formula & case & method & remark & top zone-centre optical mode [cm-1] \\
\hline
GeSe$_{2}$ (germanium(IV) selenide) & 2D form, +0.8% biaxial strain in its plane & PET-MAD-S 1.6 (machine-learned potential) & without LO-TO splitting & 299 \\